Computed values

With transition-state theory on rev-vdW-DF2//r²SCAN+rVV10 (no better than guessing on published processes), we obtain for the initial uptake of tricarbonyl(trimethylenemethane)ruthenium with no inhibitor on amorphous Si<sub>3</sub>N<sub>4</sub> with 4.3 NH<sub>2</sub>/nm² and 4.3 NH/nm² vs amorphous SiO<sub>2</sub> with 4.1 OH/nm² (under 10 Pa of precursor) (remark: this method missed its lab check on sticking probabilities; first steps on ideal surfaces, not a film's selectivity; one patch of a glass that a learned potential made; the limits are for a further step that takes 1 s or no time; the reference surface relaxed to a lower form; the slab has a lower form; this approach missed its lab check on selectivity) a lower limit of lg(r_Si<sub>3</sub>N<sub>4</sub>/r_SiO<sub>2</sub>) at 150 °C of -6.4, a lower limit of lg(r_Si<sub>3</sub>N<sub>4</sub>/r_SiO<sub>2</sub>) at 250 °C of -6.5, a lower limit of lg(r_Si<sub>3</sub>N<sub>4</sub>/r_SiO<sub>2</sub>) at 350 °C of -5.2, an upper limit of the common logarithm of the ratio of the uptake rate on Si<sub>3</sub>N<sub>4</sub> to that on SiO<sub>2</sub> at 150 °C of -1.2, an upper limit of the common logarithm of the ratio of the uptake rate on Si<sub>3</sub>N<sub>4</sub> to that on SiO<sub>2</sub> at 250 °C of 1.4 and an upper limit of the common logarithm of the ratio of the uptake rate on Si<sub>3</sub>N<sub>4</sub> to that on SiO<sub>2</sub> at 350 °C of 3.4.